Calculated properties

Formula, Theory, Remark, Result
film of tetragonal ZnSiAs2(110) on tetragonal MgSiAs2(110), r2SCAN+rVV10, -, work of separation 1.05 J/m²; shortest distance across 2.34 Å; interface dipole 0.31 eV
film of tetragonal Cu2ZnGeS4(110) on monoclinic As2Te3(001), r2SCAN+rVV10, -, work of separation 0.35 J/m²; shortest distance across 2.33 Å; interface dipole 0.52 eV
film of cubic LuPd(110) on monoclinic TaSb2(20-1), r2SCAN+rVV10, -, work of separation 2.12 J/m²; shortest distance across 2.69 Å; contact potential -1.40 eV
film of hexagonal CrSb(10-11) on tetragonal BaS3(100), r2SCAN+rVV10, this method failed a lab check: work of separation, work of separation 2.35 J/m²
film of tetragonal W5Si3(100) on TiSi2(010) [Cmcm], r2SCAN+rVV10, -, work of separation 3.49 J/m²; shortest distance across 2.45 Å; contact potential 0.47 eV
film of tetragonal MgF2(100) on tetragonal LaOBr(001), r2SCAN+rVV10, -, work of separation 0.14 J/m²; shortest distance across 2.95 Å; interface dipole 0.40 eV
Cu3Au(111) on Ni2Si(101) (Co2Si structure), r2SCAN+rVV10, -, work of separation 3.17 J/m²; work of adhesion (at most twice the metal's surface energy) 3.17 J/m²; contact angle 19 degrees; spacing 1.70 Å
film of body-centered tetragonal In(101) on cubic ZnFe2O4(111), r2SCAN+rVV10, this method failed a lab check: work of separation, work of separation 1.36 J/m²